Within r²SCAN, the (010) surface of Pb6Se5 (space group C2/m) (12.6 Å film) is found to have an ionization potential of 4.4 eV.

Within HLE17, the orthorhombic ordered Cd$_{0.75}$Hg$_{0.25}$S(110) surface (space group Pmn2$_1$) (d$_{slab}$ = 10.8 Å) is found to have an ionization potential of 7.4 eV.

Within TASK, the (11-20) surface of HgSnSe (space group P3m1) (8.3 Å film) is found to have an ionization potential of 4.9 eV.

the rhombohedral strontium monouranate(11-20) surface (d$_{slab}$ = 7.8 Å) was studied in HSE, where its ionization potential equals 5.6 eV.

Within mTASK, a sheet of trigonal Bi$_2$Ge$_2$S$_5$ (space group P-3m1) (2-layer stack) is found to have an ionization potential of 5.6 eV.

Within DFT-LDA, a (100) slab of tetragonal BeCd$_3$S$_4$ (beryllium cadmium sulfide) (space group I-42m) (d$_{slab}$ = 5.6 Å) is found to have an ionization potential of 5.9 eV.

Within HSE, the zircon-type thulium orthovanadate(100) surface (d$_{slab}$ = 7.1 Å) is found to have an ionization potential of 8.5 eV.

Within GGA-PBEsol, the (11-20) surface of SrPtO3 (space group R-3) (11.1 Å film) is found to have an ionization potential of 4.6 eV.

the orthorhombic indium orthotantalate(100) surface (space group Cmmm) (d$_{slab}$ = 6.8 Å) was studied in r²SCAN+D3(BJ)-ATM, where its ionization potential equals 7.6 eV.

Within MVS, the monoclinic PRuS(001) surface (space group P2$_1$/c) (d$_{slab}$ = 10.8 Å) is found to have an ionization potential of 5.4 eV.

Within r²SCAN, the orthorhombic Hg$_3$SSe$_2$(100) surface (space group Cmc2$_1$) (d$_{slab}$ = 6.4 Å) is found to have an ionization potential of 5.9 eV.

the orthorhombic Al$_2$BiO$_8$Sb(010) surface (space group Cmmm) (d$_{slab}$ = 9.8 Å) was studied in DFT-LDA, where its ionization potential equals 7.6 eV.